{"formula": "Al4Ga2NP2As3", "sg": "Cm", "xc": "DFT-LDA", "E_mix (ref. Ga6NP2As3 and Al6NP2As3, both Cm) [meV per atom]": 11.94}
{"formula": "YHf2B6", "sg": "R-3m", "xc": "DFT (PBEsol)", "average volume per atom [A^3/atom]": 10}
{"formula": "PdTa2S3Se3", "case": "2D form", "xc": "MACE-MPA-0 (machine-learned potential)", "E_f [eV per atom]": -0.8}
{"formula": "InTe", "sg": "P63/mmc", "case": "(10-10) facet, 7.5 Å film", "xc": "DFT-LDA", "workfunction [eV]": 4.8}